{"formula": "cubic calcium tin oxide Ca6SnO8", "sg": "Fm-3m, No. 225", "xc": "r2SCAN with independent particles and HSE06's gap", "Abbe number": 42.1, "spread of the onset of absorption between polarisations [eV]": 0.00, "electronic permittivity by independent particles": 3.21, "limiting solar efficiency of a film 500 nm thick [%]": 0.0, "absorption coefficient at 589 nm [per μm]": 0.00}